First-principles data

According to LAK on r²SCAN geometries, ZnO (P63mc) with Mo on 6.25% of the Zn sites (2.6×10²¹ cm⁻³) (periodic array of neutral dopants, at the undoped r2SCAN lattice, site symmetry m, no spin-orbit coupling) (remark: not checked against measurements; another form is close in energy, and other methods may prefer it) has a calculated band centre of the majority-spin Mo d impurity band in the band gap above the VBM of 1.08 eV, a calculated bottom edge of the Mo d level (majority spin) in the gap relative to the VBM of 0.93 eV, a calculated E_top of the majority-spin Mo d gap level − E_VBM of 1.26 eV, an occupation of the majority-spin Mo d level in the band gap of 100 % and a percentage of the majority-spin Mo d level in the gap residing on Mo of 73 %.